Relaxed structures from a DFT study of atomic N adsorbed on Al/Cu-terminated θ-CuAl2(101)

They can include metastable forms and reference structures, such as a clean host or a free molecule. Learned potentials proposed many of the starting structures, and made any amorphous part.

A slab (Al48Cu24N), relaxed in rev-vdW-DF2 with the first 30 atoms held:
73
Lattice="12.0884 0 0 -3.0221 11.6434 0 0 0 20" pbc="T T F"
Al 3.979 2.763 6
Al 10.023 2.763 6
Al 0.957 6.644 6
Al 7.001 6.644 6
Al -2.065 10.525 6
Al 3.979 10.525 6
Cu 0 1.254 6.348
Cu 6.044 1.254 6.348
Cu 3.022 5.135 6.348
Cu 9.066 5.135 6.348
Cu 0 9.016 6.348
Cu 6.044 9.016 6.348
Al 0.957 3.626 6.696
Al 7.001 3.626 6.696
Al 3.979 7.507 6.696
Al 10.023 7.507 6.696
Al 0.957 11.388 6.696
Al 7.001 11.388 6.696
Al 2.065 1.235 7.896
Al 8.11 1.235 7.896
Al -0.957 5.116 7.896
Al 5.088 5.116 7.896
Al 2.065 8.997 7.896
Al 8.11 8.997 7.896
Cu 3.022 3.607 8.244
Cu 9.066 3.607 8.244
Cu 0 7.488 8.244
Cu 6.044 7.488 8.244
Cu 3.022 11.369 8.244
Cu 9.066 11.369 8.244
Al 5.077 2.103 8.582
Al 11.114 2.1 8.571
Al 2.041 5.949 8.588
Al 8.095 5.946 8.571
Al -0.99 9.847 8.606
Al 5.078 9.862 8.583
Al 0.968 3.558 9.748
Al 7.013 3.57 9.75
Al 3.951 7.434 9.749
Al 10.046 7.423 9.735
Al 0.976 11.332 9.757
Al 7.007 11.37 9.757
Cu 3.027 2.051 10.133
Cu -0.006 5.913 10.137
Cu 6.036 5.916 10.134
Cu 3.018 9.797 10.127
Cu 9.055 2.056 10.153
Cu 9.001 9.811 10.208
Al 0.969 0.518 10.499
Al 7.015 0.546 10.478
Al 10.079 4.347 10.479
Al 3.993 4.425 10.53
Al 7.084 8.179 10.48
Al 0.941 8.251 10.5
Al 11.108 1.994 11.647
Al 5.06 2.066 11.645
Al 8.141 5.818 11.637
Al -0.98 9.826 11.64
Al 2.063 5.849 11.668
Al 4.771 9.935 11.892
Cu 9.09 0.441 12.042
Cu 3.089 0.454 12.023
Cu 0.053 4.284 12.028
Cu 2.955 8.142 12.029
Cu 9.254 8.155 12.003
Cu 6.079 4.412 12.057
N 6.182 8.688 12.108
Al 1.715 2.539 12.334
Al 7.722 2.576 12.339
Al 5.199 7.042 12.33
Al -1.301 6.332 12.368
Al 7.494 10.081 12.402
Al 1.679 10.277 12.356

A slab (Al48Cu24N), relaxed in rev-vdW-DF2 with the first 30 atoms held:
73
Lattice="12.0884 0 0 -3.0221 11.6434 0 0 0 20" pbc="T T F"
Al 3.979 2.763 6
Al 10.023 2.763 6
Al 0.957 6.644 6
Al 7.001 6.644 6
Al -2.065 10.525 6
Al 3.979 10.525 6
Cu 0 1.254 6.348
Cu 6.044 1.254 6.348
Cu 3.022 5.135 6.348
Cu 9.066 5.135 6.348
Cu 0 9.016 6.348
Cu 6.044 9.016 6.348
Al 0.957 3.626 6.696
Al 7.001 3.626 6.696
Al 3.979 7.507 6.696
Al 10.023 7.507 6.696
Al 0.957 11.388 6.696
Al 7.001 11.388 6.696
Al 2.065 1.235 7.896
Al 8.11 1.235 7.896
Al -0.957 5.116 7.896
Al 5.088 5.116 7.896
Al 2.065 8.997 7.896
Al 8.11 8.997 7.896
Cu 3.022 3.607 8.244
Cu 9.066 3.607 8.244
Cu 0 7.488 8.244
Cu 6.044 7.488 8.244
Cu 3.022 11.369 8.244
Cu 9.066 11.369 8.244
Al 5.054 2.085 8.606
Al 11.123 2.101 8.584
Al 2.048 5.983 8.571
Al 8.1 5.985 8.582
Al -0.97 9.828 8.571
Al 5.064 9.831 8.588
Al 3.991 7.44 9.748
Al 0.981 11.305 9.736
Al 0.964 3.609 9.757
Al 7.019 3.571 9.756
Al 10.036 7.452 9.75
Al 6.974 11.316 9.75
Cu 9.062 2.038 10.127
Cu 6.051 5.934 10.133
Cu 3.017 9.795 10.137
Cu 9.06 9.798 10.134
Cu 2.958 2.05 10.209
Cu -0.009 5.939 10.153
Al 1.042 0.416 10.479
Al 6.985 0.49 10.501
Al 3.992 4.401 10.498
Al 10.037 4.432 10.478
Al 1.015 8.23 10.479
Al 7.016 8.308 10.53
Al 5.066 2.065 11.64
Al 2.043 5.877 11.647
Al 8.082 5.95 11.647
Al -0.922 9.7 11.637
Al 5.087 9.732 11.669
Al 10.814 2.176 11.891
Cu 3.21 0.395 12.004
Cu 8.999 0.382 12.03
Cu 0.025 4.326 12.042
Cu 6.112 4.337 12.023
Cu 3.077 8.168 12.028
N 0.136 0.927 12.105
Cu 9.102 8.296 12.058
Al 4.738 6.421 12.335
Al -1.342 6.461 12.338
Al 8.221 10.923 12.33
Al 1.448 2.321 12.401
Al 7.724 2.518 12.357
Al 1.724 10.217 12.368

A slab (Al48Cu24N), relaxed in rev-vdW-DF2 with the first 30 atoms held:
73
Lattice="12.0884 0 0 -3.0221 11.6434 0 0 0 20" pbc="T T F"
Al 3.979 2.763 6
Al 10.023 2.763 6
Al 0.957 6.644 6
Al 7.001 6.644 6
Al -2.065 10.525 6
Al 3.979 10.525 6
Cu 0 1.254 6.348
Cu 6.044 1.254 6.348
Cu 3.022 5.135 6.348
Cu 9.066 5.135 6.348
Cu 0 9.016 6.348
Cu 6.044 9.016 6.348
Al 0.957 3.626 6.696
Al 7.001 3.626 6.696
Al 3.979 7.507 6.696
Al 10.023 7.507 6.696
Al 0.957 11.388 6.696
Al 7.001 11.388 6.696
Al 2.065 1.235 7.896
Al 8.11 1.235 7.896
Al -0.957 5.116 7.896
Al 5.088 5.116 7.896
Al 2.065 8.997 7.896
Al 8.11 8.997 7.896
Cu 3.022 3.607 8.244
Cu 9.066 3.607 8.244
Cu 0 7.488 8.244
Cu 6.044 7.488 8.244
Cu 3.022 11.369 8.244
Cu 9.066 11.369 8.244
Al 5.074 2.102 8.572
Al 11.12 2.094 8.571
Al 2.055 5.961 8.582
Al 8.089 5.968 8.583
Al -0.988 9.841 8.594
Al 5.048 9.837 8.629
Al 0.963 3.563 9.735
Al 7.02 3.574 9.74
Al 0.938 11.344 9.736
Al 7.004 11.354 9.733
Al 3.986 7.428 9.774
Al 10.027 7.449 9.757
Cu 3.014 2.051 10.137
Cu 9.089 2.084 10.13
Cu -0.018 5.92 10.127
Cu 6.035 5.928 10.158
Cu 2.996 9.805 10.211
Cu 9.016 9.809 10.157
Al 7.046 0.583 10.439
Al 0.966 0.518 10.499
Al 4.013 4.355 10.465
Al 10.021 4.416 10.49
Al 0.937 8.258 10.496
Al 6.871 8.3 10.619
Al 11.127 2.05 11.641
Al 2.024 5.783 11.595
Al 8.069 5.902 11.637
Al 5.042 2.024 11.668
Al -0.935 9.812 11.676
Al 5.089 9.944 11.916
Cu 9.166 0.524 12.012
Cu -0.006 4.337 12.024
Cu 6.095 4.277 12.023
Cu 9.092 8.222 12.028
Cu 2.964 0.499 12.053
Cu 2.951 7.993 12.089
Al 1.69 2.617 12.34
Al -1.368 6.418 12.348
Al 7.795 10.393 12.35
Al 7.769 2.556 12.351
Al 4.648 6.257 12.379
N 3.338 9.852 12.444
Al 1.936 10.981 12.445

A slab (Al48Cu24N), relaxed in rev-vdW-DF2 with the first 30 atoms held:
73
Lattice="12.0884 0 0 -3.0221 11.6434 0 0 0 20" pbc="T T F"
Al 3.979 2.763 6
Al 10.023 2.763 6
Al 0.957 6.644 6
Al 7.001 6.644 6
Al -2.065 10.525 6
Al 3.979 10.525 6
Cu 0 1.254 6.348
Cu 6.044 1.254 6.348
Cu 3.022 5.135 6.348
Cu 9.066 5.135 6.348
Cu 0 9.016 6.348
Cu 6.044 9.016 6.348
Al 0.957 3.626 6.696
Al 7.001 3.626 6.696
Al 3.979 7.507 6.696
Al 10.023 7.507 6.696
Al 0.957 11.388 6.696
Al 7.001 11.388 6.696
Al 2.065 1.235 7.896
Al 8.11 1.235 7.896
Al -0.957 5.116 7.896
Al 5.088 5.116 7.896
Al 2.065 8.997 7.896
Al 8.11 8.997 7.896
Cu 3.022 3.607 8.244
Cu 9.066 3.607 8.244
Cu 0 7.488 8.244
Cu 6.044 7.488 8.244
Cu 3.022 11.369 8.244
Cu 9.066 11.369 8.244
Al 5.06 2.075 8.577
Al 11.118 2.094 8.587
Al 2.087 5.972 8.572
Al 5.058 9.848 8.6
Al -1.009 9.855 8.552
Al 8.194 6.034 8.656
Al 7.013 3.575 9.73
Al 0.922 11.314 9.727
Al 6.978 11.361 9.741
Al 0.994 3.499 9.768
Al 4.011 7.443 9.762
Cu 0.07 5.803 10.049
Al -1.877 7.626 10
Cu 9.056 2.07 10.141
Cu 6.072 5.925 10.148
Cu 2.948 9.777 10.135
Cu 8.987 9.834 10.139
Cu 3.032 2.028 10.171
Al 0.955 0.533 10.453
Al 7.009 0.508 10.493
Al 4.009 4.367 10.516
Al 10.063 4.426 10.501
Al 6.966 8.287 10.482
Al 0.934 8.174 10.628
N -0.72 8.161 11.637
Al 5.056 1.985 11.689
Al 11.085 2.019 11.654
Al 2.052 5.844 11.673
Al 8.129 5.868 11.692
Al 5.04 9.8 11.691
Al -1.277 9.937 11.94
Cu 3.028 0.373 12.045
Cu 9.073 0.47 12.023
Cu 6.084 4.311 12.03
Cu 3.047 8.214 12.036
Cu 0.034 4.344 12.063
Cu 8.778 8.193 12.188
Al 7.777 2.602 12.332
Al 4.705 6.417 12.331
Al 7.775 10.452 12.339
Al 1.982 10.609 12.327
Al 1.663 2.5 12.354
Al -1.145 6.512 12.528
